Compound  Space group  Theory  Result
Dy2Fe3Si5  P4/mnc  r²SCAN  total mag. moment w/o 4f contribution 0.00 μB per formula unit
Ni₂Pr₇Si₅  Pnma  r²SCAN  total mag. moment w/o 4f contribution 1.24 μB per formula unit; magnetic polarization J with 4f moments omitted 0.042 T; P(EF) in % without 4f magnetic moments 28
B₂Co₅Sm₂  Cmcm  r²SCAN  total mag. moment w/o 4f contribution 1.61 μB per formula unit; magnetic polarization J with 4f moments omitted 0.16 T; P(EF) in % without 4f magnetic moments -13
K₂PaSe₆Sm₂  C2/m  r2SCAN+rVV10  total mag. moment w/o 4f contribution 1 μB per formula unit; magnetic polarization J with 4f moments omitted 0.033 T